Calculated properties

When the v_Pt^{0} defect in LaPtCu4 (space group F-43m) (24-atom supercell) is calculated with optB88-vdW, the DOS near EF (about ±0.4 eV) is 0.469 states/eV per atom.
We ran PBEsol on S substituting for N (site 2 of 3) in Hf3Zr4N7 (space group R3) (1 in 14) and found that its DOS near EF (about ±0.4 eV) is 0.337 states/eV per atom.
We ran MS-B86bl on the B_Se defect in Ti5Se4 (space group I4/m) (sublattice concentration 1/12) and found that its DOS near EF (about ±0.4 eV) is 0.802 states/eV per atom.
We ran PBEsol on Ti5GeSi2 (space group Ama2) and found that its DOS near EF (about ±0.4 eV) is 0.709 states/eV per atom.
We ran r²SCAN+rVV10 on Sr2AuAl7 (space group P4mm) and found that its DOS near EF (about ±0.4 eV) is 0.279 states/eV per atom.
When a neutral Cu vacancy in NbPdCu4 (space group F-43m) (24-atom cell) is calculated with r2SCAN, the DOS near EF (about ±0.4 eV) is 0.492 states/eV per atom.
We ran LDA on a neutral Ti vacancy (site 2 of 2) in Ti4AgAl5 (space group P4/mmm) (40-atom cell) and found that its DOS near EF (about ±0.4 eV) is 0.727 states/eV per atom.
We ran LDA on the Br_P defect (next to 3 Hf and 3 Zr) in HfZr3Sb2P2 (space group P3m1) (sublattice concentration 1/8) and found that its DOS near EF (about ±0.4 eV) is 0.315 states/eV per atom.
When Bi2In2Sb2Te9 (space group Cm) is calculated with rVV10, the DOS near EF (about ±0.4 eV) is 0.308 states/eV per atom.
When L12 NbRu3 is calculated with optB88-vdW, the DOS near EF (about ±0.4 eV) is 1.107 states/eV per atom.
When Ta6Zn7 (space group R-3m) is calculated with HSE06, the DOS near EF (about ±0.4 eV) is 0.363 states/eV per atom.
When marcasite-type RuN2 is calculated with MS2, the DOS near EF (about ±0.4 eV) is 0.386 states/eV per atom.
When Co substituting for Pt in PtIn6 (space group P4/mmm) (1 in 4) is calculated with PBEsol, the DOS near EF (about ±0.4 eV) is 0.507 states/eV per atom.
We ran BLYP on ZrNiCu4 (space group F-43m) and found that its DOS near EF (about ±0.4 eV) is 0.472 states/eV per atom.
When the v_Cr^{0} defect in Nb2CrFe3 (space group R-3m) (24-atom supercell) is calculated with PBEsol, the DOS near EF (about ±0.4 eV) is 1.301 states/eV per atom, the spin polarisation near the Fermi level is -9.02 % and the maximum site-projected spin moment is 1.020 μ_B.
When the v_N^{0} defect (site 2 of 3) in ordered W0.2Mo0.8N (space group P-6m2) (40-atom supercell) is calculated with r²SCAN+SOC (remark: doubtful: the cell isn't fully relaxed), the DOS near EF (about ±0.4 eV) is 0.498 states/eV per atom.
We ran TM on CaY2Cu2Al7 (space group R-3m) and found that its DOS near EF (about ±0.4 eV) is 0.395 states/eV per atom.
When ordered ZrTe0.5Se0.5 (space group Pmc2_1) is calculated with optB86b-vdW, the DOS near EF (about ±0.4 eV) is 0.444 states/eV per atom.
When Pd3S (space group Cmcm) is calculated with vdW-DF-cx, the DOS near EF (about ±0.4 eV) is 0.570 states/eV per atom.
When the Ag_Pd defect (site 3 of 4) in keithconnite (Pd20Te7) (sublattice concentration 1/20) is calculated with r²SCAN+rVV10, the DOS near EF (about ±0.4 eV) is 0.421 states/eV per atom.
We ran LDA on MgY3Ni8 (space group Cm) and found that its DOS near EF (about ±0.4 eV) is 0.810 states/eV per atom.
When ordered Sn0.25Ge0.75 (space group R-3m) is calculated with LDA, the DOS near EF (about ±0.4 eV) is 0.064 states/eV per atom.
We ran r²SCAN+SOC on Au substituting for V in D022 VAl3 (space group I4/mmm) (11.1% Au) and found that its DOS near EF (about ±0.4 eV) is 0.274 states/eV per atom.
When the Ba_La defect in La2Pt4Ga3Al (space group P-4m2) (sublattice concentration 1/8) is calculated with r2SCAN, the DOS near EF (about ±0.4 eV) is 0.644 states/eV per atom.